DFT results

Si(111):Cl with one Cl per top Si, etch step (*Si)3SiCl + HF(g) → (*Si)2SiClF + *SiH (HF breaking the Si-Si back bond), in-plane supercell area: 1.15 nm2 by HSE06-D3(BJ)//r2SCAN+rVV10 (remark: not checked against measurements) => initial-state adsorption energy E_ads (negative values indicate binding) -0.13 eV